First-principles data

| Crystal | Space group | Case | Theory | Result |
|---|---|---|---|---|
| Si2CGe (010) | C2/m, no. 12 | slab thickness = 7.0 Å | DFT-LDA | density of states within about 0.2 eV of the Fermi level 0.140 states/eV per atom |
| BaP2O4H4 | Ccce, no. 68 | Cl atom occupying an O lattice site (ClO), 1 of 16 replaced | rVV10 | substitution energy 3.53 eV |
| Lu2AlNbO7 | Cm | - | HSE06 hybrid DFT | calculated widest gap near the Fermi level 5.867 eV; calculated gap between filled and empty levels 5.867 eV |
| MnGaSi | I4/mmm, no. 139 | - | SG4 | density of states within about 0.4 eV of the Fermi level 0.641 states/eV per atom |
| Hf2ZrNbN4 | I-4m2 | (100) surface, 6.7 Å film | HSEsol | density of states within about 0.2 eV of the Fermi level 0.289 states/eV per atom |
| filled skutterudite SrRu4Sb12 | - | - | r2SCAN+D3(BJ)-ATM | density of states within about 0.4 eV of the Fermi level 0.637 states/eV per atom |
| Rh3Ni | Fmmm, no. 69 | - | HSEsol | density of states within about 0.4 eV of the Fermi level 0.582 states/eV per atom; spin polarisation near the Fermi level -11.33 %; largest spin moment on one atom 1.316 μB |
| Li4Ba2SrCaP4 | C2/m, no. 12 | - | DFT (PBEsol) | elastic Debye temperature 363.7 K; hole mass (harmonic mean over directions) 0.222 m_e; highest zone-centre vibration of the computed cell 425.7 cm⁻¹ |
| AuCuF6 | R-3, no. 148 | - | PET-MAD-S 1.6+D3(BJ) (machine-learned potential) | volume 13.1 Å³/atom |
| Mn2AuC | R-3m | (11-20) surface, 4.3 Å film | WC | calculated band gap 0.00 eV |
| Zr2Ti3NbN6 | Pmm2 | neutral Ti vacancy (site 1 of 3), 48-atom cell, from the pure elements | r2SCAN+rVV10 | formation energy 2.43 eV |
| GaAl2In3P3Sb3 | Pmm2, no. 25 | - | DFT (PBEsol) | volume 26.8 Å³/atom |
| Ba2SrCl6 (100) | Immm, no. 71 | slab thickness = 10.1 Å | HISS | calculated smallest direct gap 6.537 eV |
| Sc3SiTe2 (010) | C2/m, no. 12 | slab thickness = 18.0 Å | r2SCAN meta-GGA | work function 3.72 eV |
| Mg6ZnAl | P-6m2, no. 187 | neutral Al antisite on the Zn site (AlZn), calculated in a cell of 48 atoms | HSE06 hybrid DFT | density of states within about 0.4 eV of the Fermi level 0.337 states/eV per atom |
| Al4Te3SSe2 | Cm, no. 8 | - | PET-MAD-S 1.6 (machine-learned potential) | shear modulus (Hill average) 9.91 GPa; Young's modulus (Hill average) 25.87 GPa; highest zone-centre vibration of the computed cell 449.1 cm⁻¹; energy of mixing from Al2S2Se and Al2Te2Se in the I41md structure 10.98 meV/atom; Poisson's ratio (Hill average) 0.305; longitudinal speed of sound in a polycrystal 3.154 km/s |